Calculated properties

Task: estimate the HSE06 result for C1 Ge1 V2 (11-20) (space group P6_3/mmc, #194) (7.4 Å thick film).
Answer: density of states within about 0.2 eV of the Fermi level 0.417 states/eV per atom

Q: What does LDA give for Al1 Zn3 Zr4 (110) (space group P4/mmm, #123) (6.5 Å thick film)?
A: The density of states within about 0.2 eV of the Fermi level is 1.116 states/eV per atom.

Task: estimate the HSE03 result for Ir1 Pd1 Rh1 (10-10) (space group P-3m1, #164) (4.7 Å thick film).
Answer: density of states within about 0.2 eV of the Fermi level 1.074 states/eV per atom

Q: What does HSE06 give for S1 Sc3 Se2 (100) (space group Immm, #71) (7.5 Å thick film)?
A: The density of states within about 0.2 eV of the Fermi level is 0.402 states/eV per atom.

Q: What does HSE06 give for the (101) surface of VMo4GeSi2 (space group I4/mcm) (10.8 Å film)?
A: The density of states within about 0.2 eV of the Fermi level is 0.553 states/eV per atom.

Q: What does HSE06 give for the (100) surface of HfRu2Si2 (space group I4/mmm) (8.1 Å film)?
A: The density of states within about 0.2 eV of the Fermi level is 0.337 states/eV per atom.

Task: estimate the r²SCAN result for Au2 Ba1 Bi1 Sb1 (100) (space group P4/nmm, #129) (9.9 Å thick film).
Answer: density of states within about 0.2 eV of the Fermi level 0.339 states/eV per atom

Q: What does AM05 give for the (10-10) surface of LaPdAg2In4 (space group R-3m) (5.4 Å film)?
A: The density of states within about 0.2 eV of the Fermi level is 0.566 states/eV per atom.

Task: estimate the optB88-vdW result for a nanosheet of monoclinic 1T'-WTe2 (1-layer).
Answer: density of states within about 0.2 eV of the Fermi level 0.154 states/eV per atom

Q: What does HSE06 give for the (001) surface of ScNiGa2 (space group Cmcm) (9.6 Å film)?
A: The density of states within about 0.2 eV of the Fermi level is 0.444 states/eV per atom.

Task: estimate the HISS result for the (110) surface of La3InGe (space group Fmmm) (8.7 Å film).
Answer: density of states within about 0.2 eV of the Fermi level 0.757 states/eV per atom

Task: estimate the HSE06 result for the (10-10) surface of AuBi2Sb (space group R-3m) (11.2 Å film).
Answer: density of states within about 0.2 eV of the Fermi level 0.408 states/eV per atom